Computed values

r²SCAN predicts that La2Ag2Sn (space group Immm) has a shear modulus G of 19.7 GPa, a Young's modulus (Y) of 53.8 GPa, a Poisson's coefficient ν of 0.36, a crystal density of 7.60 g/cm3, a bulk modulus of 64.0 GPa and an elastic anisotropy (universal index) of 0.78.
r²SCAN predicts that monoclinic Zn3Ir2La2 (space group #12) has an average partial charge on lanthanum by Bader partitioning of 1.41 e, an average partial charge on iridium by Bader partitioning of -1.41 e and an average partial charge on zinc by Bader partitioning of 0.00 e.
r²SCAN predicts that triclinic Na2Nb4O19Se4 (space group #2) has a pressure coefficient of the band gap dE_g/dP of -4.3 meV/GPa, a calculated ∂E_g/∂(ln V) of 0.24 eV, a calculated a_V (lowest direct gap) of 0.00 eV and a bulk modulus of 55.5 GPa.
r²SCAN predicts that Ni3B (space group P21/m) has an optical dielectric constant (real part, 633 nm) of -9.2 and an imaginary part of the dielectric function at 633 nm of 16.